Simulation summary

According to HSE06@PBE, a two-dimensional crystal of BiTeCl (bismuth telluride chloride) [P6<sub>3</sub>mc] (1-layer) (remark: doubtful) has a conduction band minimum below the vacuum level of 4.69 eV.